Calculations on cubic Cs3F6Y [Fm-3m] with r²SCAN yield a ΔE_f of -3.53 eV/atom.
With r²SCAN, we obtain for trigonal Ba3PdPt5 [P-3m1] a net magnetization of 0.00 Bohr magnetons per atom.
With GGA-PBE, we obtain for chalcopyrite AlLiTe2 a ΔE_f of -0.72 eV/atom.
Calculations on monoclinic CuNaO6Ru2 [C2/m] with r2SCAN+rVV10 yield a mass per unit volume of 5.08 g cm⁻³, a formation energy ΔE_cp relative to the most competing phases of 112 meV/atom, a cohesive energy of 4.72 eV/atom and a density of states at the Fermi energy of 0.31 per eV per atom.
Calculations on triclinic MnNaO3Sb [P-1] with r2SCAN+U yield a mass per unit volume of 4.13 g cm⁻³.
Calculations on cubic AlBeLi2 [F-43m] with GGA-PBE yield a volume per atom of 13.2 Å³/atom.
Calculations on orthorhombic CsFeS3Sn [Fmmm] with r2SCAN+rVV10 yield a maximum on-site magnetic moment of 3.26 μ_B, a net magnetization of 0.00 T and an energy advantage of parallel spin alignment over the best alternative arrangement of -377 meV per magnetic atom.
In experiments on BaGa2GeSe6 (trigonal, R3), the band gap is 2.22 eV. With G0W0 from r2SCAN, we obtain for triclinic BaGa2GeSe6 [P1] (start: r²SCAN) a lowest direct r2SCAN+G0W0 bandgap of 3.26 eV and a G₀W₀/r²SCAN gap difference E_g(direct) − E_g(fundamental) of 0.05 eV.